Substitutional Mo on the In site (Mo$_{\mathrm{In}}$) in bixbyite In$_{2}$O$_{3}$ (space group Ia$\bar{3}$) (charge +2, spin 1/2, on the In site with 6 O at a mean 2.19 Å, about C2 symmetry, nucleus: In with 6 O at 2.14 to 2.42 Å, 3.43 Å from the atom with the most spin, mean of 2 alike) was studied in hybrid DFT (HSE06) (remark: the isotropic part lacks core polarization), where its smallest-magnitude principal value of the ¹¹⁵In hyperfine tensor equals 55.2 MHz, its intermediate-magnitude principal value of the ¹¹⁵In hyperfine tensor equals 55.3 MHz and its A(¹¹⁵In) principal value (largest in magnitude) equals 58.2 MHz.

Within DD-r2SCAN, substitutional Ca on the Ga site (Ca$_{\mathrm{Ga}}$) in β-Ga$_{2}$O$_{3}$ (Ga site with 6 O ligands, mean bond length 2.00 Å, net spin moment 2 μB when the charge is +1 and 1 μB when it is 0, metastable geometry at charge 0) (remark: the carrier changes its orbital on the way; from an extrapolated curve; such barriers missed their lab check, and real ones can be far lower) is found to have a classical electron trapping barrier from configuration-coordinate potential energy curves, defect charge +1 before capture of 1.41 eV.

An O atom (bonded to 4 In; 3.82 Å from the defect) at interstitial H (charge -1; as a hydroxyl; nearest metals In at 2.6 Å, In at 2.6 Å, In at 3.0 Å, In at 3.0 Å and Ga at 3.2 Å) in amorphous In-Ga mixed oxide with a molar In-to-Ga ratio of 3:1 was studied in HSE06 on r2SCAN geometries (remark: such values missed their lab check; a learned potential made the glass; it may ionize in a larger cell; metals trap two of the electrons, and in HSE06 such forms are almost never as stable as charge +1; includes a lasting rearrangement of the glass), where its electric quadrupole coupling constant C_Q of the O-17 nucleus equals -1.27 MHz.

Within r2SCAN+rVV10, one CO$_{2}$ molecule on free-standing monolayer h-BN with a pyrene-shaped 16-atom pore (four fused rings) whose 10 edge atoms are each terminated by one H (the two faces of the relaxed defect are inequivalent, one labelled upper) is found to have a ΔZPE at the permeation transition state relative to the gas phase of 0.011 eV.

Within LAK on r2SCAN geometries, an In atom (bonded to 6 O; 3.71 Å from the defect) at interstitial H (charge -1; as a hydroxyl; nearest metals In at 2.7 Å, Zn at 2.7 Å, Zn at 2.7 Å, Ga at 2.9 Å and Zn at 3.0 Å) in amorphous mixed oxide of indium, gallium and zinc in the atomic proportions 2:1:2 (remark: such values missed their lab check, which had only other elements; a learned potential made the glass; metals trap two of the electrons, and in HSE06 such forms are almost never as stable as charge +1; includes a lasting rearrangement of the glass) is found to have a QCC C_Q for In-115 of 156 MHz.

Be on Al's site next to a vacancy of N in wurtzite AlN (space group P63mc) (charge 0, atom: Al with 3 N at 1.89 to 1.90 Å, 1.9 Å from the defect) was studied in DFT (r2SCAN) (remark: the vacancy's electrons may be shared out unevenly), where its ground-state Bader charge of Al equals 1.81 e and its defect-induced change in the Bader charge on aluminum equals -0.59 e.

Substitutional Ag on the Hf site (Ag$_{\mathrm{Hf}}$) in monoclinic HfO$_{2}$ (space group P2$_{1}$/c) (charge -2, spin 1/2, about C1 symmetry, nucleus: O with 4 Hf at 2.10 to 2.27 Å, 4.47 Å from the atom with the most spin) was studied in DD-PBE0 on HSE06 geometries, where its ¹⁷O isotropic hyperfine coupling constant equals -4.95 MHz, its anisotropic ¹⁷O hyperfine coupling constant b (A∥ = a + 2b) equals -2.23 MHz, its ¹⁷O quadrupole coupling constant equals -0.67 MHz and its spin-up minus spin-down electron count in the atom's Voronoi cell equals 0.013 electrons.

Within DFT (r2SCAN), an O atom (bonded to 2 Ga and 1 Zn; 2.80 Å from the defect) at an O vacancy holding one H (charge +1; as H on metal; the missing O was bonded to 2 In, 1 Ga and 1 Zn; nearest metals Zn at 2.0 Å, In at 2.2 Å, In at 2.3 Å, Ga at 2.5 Å and In at 3.3 Å) in amorphous mixed oxide of indium, gallium and zinc in the atomic proportions 1:2:1 (remark: such values missed their lab check; a learned potential made the glass) is found to have an electric quadrupole coupling constant C_Q of the O-17 nucleus of 6.34 MHz and a η$_{Q}$ of 0.42.

Within DFT (r2SCAN), an O atom (bonded to 2 In and 1 Ga; 3.72 Å from the defect) at an O vacancy (charge +2; the missing O was bonded to 2 Ga and 1 Zn; nearest metals Ga at 1.7 Å, Ga at 2.3 Å, Zn at 2.5 Å, Ga at 3.4 Å and Zn at 3.7 Å) in amorphous mixed oxide of indium, gallium and zinc in the atomic proportions 2:3:1 (remark: such values missed their lab check; a learned potential made the glass; includes a lasting rearrangement of the glass) is found to have an electric quadrupole coupling constant C_Q of the O-17 nucleus of 4.83 MHz and a η$_{Q}$ of 0.38.

Within DFT (r2SCAN), a near-interface H_i at the GaN(1$\bar{1}$00)/SiO$_{2}$ interface (site in a-SiO$_{2}$ at 3.5 Å from interface no. 2, bound to 1 O in the +1 state and to 1 Si in the -1 state) (remark: one site in one model; its depth differs with its charge; the same calculation in HSE06 missed its lab check) is found to have an effective correlation energy U_eff at charge state 0 of -3.08 eV.

An In atom (bonded to 6 O and 1 H; to 6 O without the defect; 2.27 Å from the defect) at interstitial H (charge -1; as H on metal; nearest metals In at 1.8 Å, In at 2.3 Å, Ga at 2.5 Å, In at 3.2 Å and Ga at 3.5 Å) in amorphous In-Ga oxide (In:Ga = 2:1) was studied in LAK on r2SCAN geometries (remark: such values missed their lab check, which had only other elements; a learned potential made the glass; usually not the lowest form at this charge), where its QCC C_Q for In-115 equals 199 MHz.

Nb_Mg-doped MgZnO$_{2}$ (Pmc2_1, 3.12% of Mg sites, 6.6×10^20 cm^-3) (ordered alloy, periodic dopants in charge state q = 0, undoped lattice parameters from r2SCAN, w/o SOC) was studied in TASK on r2SCAN geometries (remark: not checked against measurements), where its total magnetic moment per dopant equals 2.03 μ_B, its atom-resolved magnetic moment M(Nb) equals 1.58 μ_B and its magnetic moment on the nearest neighbors of Nb equals 0.01 μ_B.